Simulation summary

formula; symmetry; functional; volume [Å³ per atom]
EuCa2Sn4; Immm; r²SCAN; 31
ZrTaCoSi2; I-4m2; SevenNet-0 (machine-learned potential); 16